Simulation summary

MgGa$_{4}$As$_{4}$Se in R3m, #160 | GGA-PBEsol | V/N: 23.4 Å3/atom
Zn-Co-Ga compound ZnCo$_{2}$Ga in Fm-3m, #225 | SOGGA | V/N: 11.2 Å3/atom
potassium barium tin iodide (K$_{2}$BaSnI$_{6}$) in R3, #146, -0.8% axial strain in the [11-20] direction | MACE-MPA-0 (machine-learned potential) | V/N: 50.5 Å3/atom
Pt$_{5}$Se$_{6}$Te$_{4}$ in P3m1, #156, at 2 gigapascals | BEEF-vdW | V/N: 22.7 Å3/atom
In$_{2}$SbGaAlAs$_{5}$ in Cm, #8, +3% axial strain in the [001] direction | BEEF-vdW | V/N: 28.5 Å3/atom
NaGaSi in P63/mmc | GGA-PBEsol | V/N: 22.3 Å3/atom
ReB$_{3}$ (rhenium triboride) in R-3m, #166 | PET-MAD-S 1.6 (machine-learned potential) | V/N: 8.9 Å3/atom
InAl2NP2 in Imm2 | PET-OMat-S (machine-learned potential) | V/N: 18.7 Å3/atom